crystal & case & theory & remark & thermodynamic transition level ε(+1/-1) relative to the valence band maximum at a hydrostatic volumetric strain of -1.5% [eV] & thermodynamic transition level ε(+1/-1) relative to the valence band maximum at a hydrostatic volumetric strain of +1.5% [eV] & (+1/-1) charge transition level above the VBM at -2% biaxial strain in the (001) plane [eV] & (+1/-1) charge transition level above the VBM at +2% biaxial strain in the (001) plane [eV] & (+1/-1) charge transition level above the VBM at -1% strain under uniaxial stress along [100] [eV] & (+1/-1) charge transition level above the VBM at +1% strain under uniaxial stress along [100] [eV] \\
\hline
monoclinic HfO2 & S incorporated on the O sublattice complexed with Cu in an interstitial position (S(O)–Cu(i)), minimum-energy configuration at every charge state & HSE06 & not checked against measurements & 4.861 & 4.641 & 4.701 & 4.805 & 4.829 & 4.642 \\